DFT results

* gaseous SeMe(vinyl)⁺, doublet, cation of: methyl(vinyl)selenium: ωB97X-D3(BJ) shortest Se-C distance (center to ligand) 1.832 Å, longest Se-C distance (center to ligand) 1.924 Å, C-Se-C angle 101 degrees